DFT results

At the PBEsol against the same structure level, rhombohedral RhO(OH) (R3m) (compare: structure) shows a PBEsol energy above the lower-energy polymorph reported for this attempt of 44 meV/atom.
At the PBEsol against the same structure level, cubic MgPt (P213) (compare: structure) shows a PBEsol energy above the lower-energy polymorph reported for this attempt of 162 meV/atom.
At the PBEsol against the same structure level, cubic KTl2 (Fd-3m) (compare: structure) shows a PBEsol energy above the lower-energy polymorph reported for this attempt of 38 meV/atom.
According to PBEsol against the same structure, tetragonal LiGe (P4/mmm) (compare: structure) has a PBEsol energy above the lower-energy polymorph reported for this attempt of -1 meV/atom.
At the PBEsol against the same structure level, tetragonal BaAl2Si2 (I4/mmm) (compare: structure) shows a PBEsol energy above the lower-energy polymorph reported for this attempt of -8 meV/atom.
According to PBEsol against the same structure, Mg3In (Fm-3m) (compare: structure) has a PBEsol energy above the lower-energy polymorph reported for this attempt of 47 meV/atom.